Simulation summary

Q: What does DFT-r2SCAN give for InGa2AlTe4 [P3m1]?
A: The electron effective mass is 0.29 electron masses.

Q: What does WC give for VTi2HfO8 [P2, no. 3]?
A: The largest spin moment on one atom is 0.909 μB.